Calculations on NiCu₃ [R3̄m] with EAM (force field) yield a lowest optical phonon at the zone centre (negative if imaginary) of -47.36 cm⁻¹.